First-principles data

| Crystal | Space group | Case | Method | Result |
|---|---|---|---|---|
| InAlS2Se | Cmc21 | - | LDA | calculated band-gap energy 1.50 eV |
| Au2Ni | C2/m | - | GGA-PBEsol | min. optical phonon freq. at Γ (imag. as negative) 68.89 cm^-1 |
| Co2Sc3Si4(010) slab | C2/m | 3.9 Å thin film | HSE | calculated band-gap energy 0.00 eV |
| Cu2RuBa3O9 | P-3m1 | neutral barium vacancy defect (v_Ba) (site 1 of 2), supercell of 30 atoms | GGA-PBEsol | average DOS within approximately ±0.4 eV of the Fermi level 0.639 states/eV per atom; total spin magnetic moment of the cell 0.000 μB; largest atomic spin magnetic moment 0.000 μB |
| ScFe4P2 | P42/mnm | - | GGA-PBEsol | total magnetic moment per atom 0.35 μB per atom |
| SrHN(010) slab | Cmcm | 12.6 Å thin film | SCAN | EA 1.22 eV |
| Zr2VS4Te2 | - | sheet | rMS-RPBEl | average DOS within approximately ±0.4 eV of the Fermi level 0.325 states/eV per atom; degree of spin polarisation around E_F 62.14 %; largest atomic spin magnetic moment 1.572 μB |
| NiCo3Mn4(110) slab | P4/mmm | 8.0 Å thin film | GGA-PBEsol | work function φ 4.79 eV |
| FeTaB4(11-20) slab | P6/mmm | 4.6 Å thin film | HSE | total magnetic moment per atom 0.33 μB per atom |
| TiS | I41md | (110) surface, 11.3 Å film | GGA-PBEsol | ionisation energy 3.24 eV |
| La3Rh2In3 | C2/m | - | HSEsol | calculated band-gap energy 0.00 eV |
| LuLiRb2Cl6 | Fm-3m | substitutional sulfur impurity at the chlorine site (S_Cl), 1-in-24 replacement | GGA-PBEsol | total spin magnetic moment of the cell 1 μB; largest atomic spin magnetic moment 0.590 μB |
| Zr3GeO8 | I-42m | substitutional silver impurity at the germanium site (Ag_Ge), 1-in-4 replacement | r2SCAN+rVV10 | calculated max. energy gap near E_F 2.595 eV; calculated gap between the highest occupied and lowest unoccupied levels 1.084 eV |
| Hf5Se6Te4 | Cm | 2D sheet, 1L | HSE06+D3(BJ) | calculated direct band gap 0.532 eV |
| MgNi4P2 | P42/mnm | neutral Ni-on-Mg antisite, 28-atom cell | HISS | average DOS within approximately ±0.4 eV of the Fermi level 0.357 states/eV per atom |
| W2V2S5Te3 | P3m1 | - | LDA | average DOS within approximately ±0.4 eV of the Fermi level 0.463 states/eV per atom; degree of spin polarisation around E_F -12.16 %; largest atomic spin magnetic moment 0.617 μB |